With r2SCAN on r2SCAN+rVV10 geometries, we obtain for a surface Si atom (bonded to 3 Co and 3 Si, and to F of the adsorbate; 0.2 Å below the adsorbate-free surface's top heavy atom; one of 3 alike) beside reacted ClF3 (split into Cl (on Si) and 3 × F (on Si)) on bare CoSi2(111), ending in a Si-Co-Si trilayer (coverage 0.91 per nm²) (remark: other products may be lower) an initial-state Bader charge of Si (no core hole) of 1.14 e, a final-state partial charge on Si from Bader analysis, including the charge of the core hole of 0.38 e and a max–min spread in initial-state Si 2p3/2 chemical shifts among like atoms of 0.05 eV.
Calculations on a surface Si atom (bonded to 4 O, and to C of the adsorbate; 1.5 Å below the adsorbate-free surface's top heavy atom) beside intact adsorbed pyrrole on dehydrated amorphous SiO$_2$ with strained, exposed Si sites and 1.4 free OH/nm² (surface coverage 0.69 nm⁻²) with r2SCAN on r2SCAN+rVV10 geometries (remark: one small patch, and a learned potential made the glass; the surface is metastable, as it has a lower form) yield an initial-state Bader charge of Si (no core hole) of 3.15 e and a final-state partial charge on Si from Bader analysis, including the charge of the core hole of 2.99 e.
Calculations on a surface Si atom (bonded to H and 2 Si, and to S of the adsorbate; 0.1 Å above the adsorbate-free surface's top heavy atom) beside reacted COS (inserted into a surface Si-Si bond) on Si(100)-(2×1), with one H on each dimer atom (coverage 0.85 per nm²) with r2SCAN on r2SCAN+rVV10 geometries (remark: other products may be lower) yield an initial-state Bader charge of Si (no core hole) of 1.18 e and a final-state partial charge on Si from Bader analysis, including the charge of the core hole of -0.08 e.
With r2SCAN on r2SCAN+rVV10 geometries, we obtain for a surface Si atom (bonded to 3 N, and to O of the adsorbate; 0.2 Å below the adsorbate-free surface's top heavy atom) beside intact adsorbed acetic acid on bare β-Si3N4(0001) (coverage 0.67 per nm²) (remark: the surface is metastable, as it has a lower form; at best metastable, as a reacted form is lower) an initial-state Bader charge of Si (no core hole) of 3.10 e and a final-state partial charge on Si from Bader analysis, including the charge of the core hole of 3.10 e.
With r2SCAN on r2SCAN+rVV10 geometries, we obtain for a Si atom (in C6H19N3Si; bonded to 3 N, and to O of the surface) of reacted SiH(NMe2)3 (rearranged) on Ir(111) surface with a 1/4 ML (2×2) oxygen overlayer in fcc hollow sites (surface coverage 0.98 nm⁻²) (remark: other products may be lower; the hole is probably overscreened in this small cell) a final-state partial charge on Si from Bader analysis, including the charge of the core hole of 2.99 e and a ΔN$_{Bader}$ of the adsorbate (core-hole state minus ground state, overestimates charge transfer) of 0.60.
With r2SCAN on r2SCAN+rVV10 geometries, we obtain for a surface Si atom (bonded to Si and 2 Ge, and to O of the adsorbate; 0.1 Å below the adsorbate-free surface's top heavy atom) beside reacted CF3COOH (turned into C2H2F3O2 (with H from the slab, on Si)) on hydrogen-passivated Si$_{0.5}$Ge$_{0.5}$(100)-2×1 surface (one H on each dimer atom) (surface coverage 0.82 nm⁻²) (remark: one random arrangement of the alloy; other products may be lower) an initial-state Bader charge of Si (no core hole) of 1.01 e and a final-state partial charge on Si from Bader analysis, including the charge of the core hole of 0.16 e.
With r2SCAN on r2SCAN+rVV10 geometries, we obtain for a Si atom (bonded to 2 N and 2 C) of intact adsorbed SiMe2(NMe2)2 on monoclinic HfO$_2$($\bar{1}$11) hydroxylated to 2.3 bridged and 2.3 terminal OH groups/nm² (surface coverage 0.76 nm⁻²) an initial-state Bader charge of Si (no core hole) of 2.91 e, a final-state partial charge on Si from Bader analysis, including the charge of the core hole of 2.34 e and a ΔN$_{Bader}$ of the adsorbate (core-hole state minus ground state, overestimates charge transfer) of 0.11.
Calculations on a Si atom (in SiH2; bonded to 2 H, and to 2 Si of the surface) of reacted SiH2I2 (split into SiH2 (on Ni and Si), I (on Ni) and I (on Si)) on pristine NiSi(010) in the Pnma setting with b as the smallest lattice parameter (surface coverage 0.89 nm⁻²) with r2SCAN on r2SCAN+rVV10 geometries (remark: the thin slab distorts; the surface is metastable, as it has a lower form; other products may be lower) yield an initial-state Bader charge of Si (no core hole) of 1.17 e, a final-state partial charge on Si from Bader analysis, including the charge of the core hole of 0.00 e and a ΔN$_{Bader}$ of the adsorbate (core-hole state minus ground state, overestimates charge transfer) of 1.51.
Calculations on the H$_\text{i}$ defect in 4H-silicon carbide (P6$_3$mc, #186) (4H polytype, charge -1, atom: Si with 1 H at 1.79 Å and 4 C at 1.89 to 1.96 Å, 1.8 Å from the defect) with DFT-r2SCAN yield a ground-state partial charge on silicon from Bader analysis of 2.73 e and a Si Bader charge variation ΔQ with respect to the perfect lattice of 0.00 e.
Calculations on a Si atom (bonded to H and 3 C) of intact adsorbed SiHMe3 on clean C54-TiSi$_2$(001) (surface coverage 0.64 nm⁻²) with r2SCAN on r2SCAN+rVV10 geometries (remark: the thin slab distorts; the surface is metastable, as it has a lower form; at best metastable, as a reacted form is lower) yield an initial-state Bader charge of Si (no core hole) of 2.76 e, a final-state partial charge on Si from Bader analysis, including the charge of the core hole of 1.75 e and a ΔN$_{Bader}$ of the adsorbate (core-hole state minus ground state, overestimates charge transfer) of 0.38.